First-principles data

Within B2GP-PLYP-D3(BJ)//ωB97X-D3(BJ), the gas-phase dissociative ionization e⁻ + GeMe3(acac) → GeMe2(acac) + CH3⁺ + 2 e⁻ (acac: acetylacetonato) (remark: not checked against measurements) is found to have a thermodynamic energy threshold E_thr at 0 K of 12.24 eV. iPr-dad adsorbed on Co/Si-terminated CoSi2(110) (iPr-dad: 1,4-diisopropyl-1,4-diazabutadiene) was studied in r²SCAN+rVV10//rev-vdW-DF2 (remark: the same calculation in rev-vdW-DF2 missed its lab check on binding energies), where its Gibbs adsorption energy within the harmonic approximation at 200 °C and 10 Pa equals -1.50 eV, its Gibbs adsorption energy within the harmonic approximation at 300 °C and 10 Pa equals -1.17 eV and its Gibbs adsorption energy within the harmonic approximation at 400 °C and 10 Pa equals -0.85 eV.